Calculated properties

MACE-MPA-0 (machine-learned potential) predicts that VMo (#74) (on the lattice of NbMo) (remark: without LO-TO splitting) has an ω_max(Γ) of 206 cm⁻¹.

hybrid DFT (HSE06) predicts that TiNbSn₂As₂ (#99) has a lowest optical-branch frequency at the BZ center (negative for an imaginary mode) of 48.28 cm⁻¹.